Calculated properties

formula, system, theory, remark, result
self-trapped holes (a peroxide at charge +2) in amorphous In-Ga oxide (In:Ga = 3:1), "on atoms within a few Å of an O site at the top of the valence band, originally bonded to Ga at 1.90 Å, In at 2.13 Å, In at 2.18 Å, Fermi level at the conduction band minimum, against the perfect film", HISS, "a learned potential made the glass; not checked against measurements, and a related check on crystals missed; one site in one model; includes a lasting rearrangement of the glass", energy required to form the defect in charge state +2 2.97 eV
N vacancy near the SiO₂/Si₃N₄ interface, "3.1 Å into the amorphous Si3N4 from interface 1, at a site bonded to 3 Si, Fermi level at the VBM of amorphous Si3N4, against N2 molecules", r2SCAN, one site in one model; not checked against measurements, formation energy of the +3 charge state 3.36 eV; formation energy of the +2 charge state 3.22 eV; formation energy of the +1 charge state 2.74 eV; formation energy of the 0 charge state 3.94 eV; formation energy of the -1 charge state 5.97 eV